Calculated properties

Within DFT-r2SCAN, In₃Cd₃Pd₂ (Amm2) is found to have a mean Cd–neighbor distance (3 nearest neighbors) of 2.844 Å. Within DFT-HSE06, Cd2MnNbO6 (C2) (remark: not the ground state) is found to have a mean Cd–neighbor distance (3 nearest neighbors) of 2.269 Å.